## KSb3O4Cl2 [Amm2]
r2SCAN shifted to the HSE06 gap results
refractive index at long wavelengths: 2.16
electronic permittivity: 4.66
refractive index at 589 nm: 2.25
birefringence at long wavelengths: 0.155
birefringence at 589 nm: 0.170
Abbe number: 17